Calculated properties

| compound | space group | system | theory | result |
|---|---|---|---|---|
| C$_{30}$H$_{18}$O$_6$ | P-1 | - | r2SCAN+rVV10 | second-order elastic constant C$_{45}$ -1.8 GPa; second-order elastic constant C$_{46}$ -0.4 GPa; second-order elastic constant C$_{56}$ -0.9 GPa |
| Ca₂RhSnO₆ | P2₁/c, monoclinic | 119Sn Mössbauer spectroscopy | r2SCAN | isomeric shift of Sn referred to CaSnO$_3$ or SnO$_2$ 0.20 mm/s; quadrupole splitting ΔE$_Q$ of Sn 0.32 mm/s; EFG V$_{zz}$ (Sn) -3.54 ×10²¹ V/m²; quadrupole asymmetry parameter for tin 0.77 |
| MoMn2P12 | C2/c | - | r2SCAN | EFG V$_{zz}$ (Mo) -6.80 ×10²¹ V/m²; quadrupole asymmetry parameter for molybdenum 0.06; Mo quadrupolar coupling constant C$_Q$ (absolute value) 3.62 MHz; highest NQR transition frequency for Mo 1.08 MHz; EFG V$_{zz}$ (Mn) -5.31 ×10²¹ V/m²; quadrupole asymmetry parameter for manganese 0.86 |
| HfSnS$_4$ | C2/m | - | r2SCAN+rVV10 | conduction-band effective mass along c 0.24 m_e; m$_e$*[010] 0.45 m_e; effective mass of electrons normal to the (100) plane 2.8 m_e |